When BiRb<sub>6</sub>AsS<sub>8</sub> (P-43m) is calculated with HSE (remark: doubtful: the cell and its end members may not have kept one structure), the ΔH<sub>mix</sub> relative to Rb<sub>3</sub>BiS<sub>4</sub> (I-43m) and Rb<sub>3</sub>AsS<sub>4</sub> (I-43m) is 2.405 meV atom⁻¹.